Simulation summary

When an iron interstitial in alpha-aluminum(III) oxide (charge +1, spin 3/2, about Ci symmetry, nucleus: Al with 6 O at 1.84 to 1.98 Å, 3.69 Å from the atom with the most spin, mean of 2 alike) is calculated with r2SCAN on HSE06 geometries (remark: the isotropic part lacks core polarization), the isotropic hyperfine parameter a for ²⁷Al is 1.24 MHz and the axial part b of the aluminum-27 hyperfine interaction (A∥ = A_iso + 2b) is 0.43 MHz.